First-principles data

At the PBEsol level, In2O3: In2O3 with 1 N, 2 O and 1 H added, structure 3b6ca1 shows an energy from the start of -0.58 eV.
At the PBEsol level, Si: the Si(001) surface with 1 Cl, 3 Ge and 2 Si added, structure c558c4 shows an energy from the start of -1.61 eV.
According to PBEsol, the defect complex in AlN formed by adding 1 C and removing 1 Al and 2 N (q = +1, structure 319776) has an energy from the start of -1.13 eV.
At the r2SCAN level, Ru: the Ru(0001) surface with 1 F and 2 Ru added, structure 1f4048 shows an energy from the start of -0.63 eV.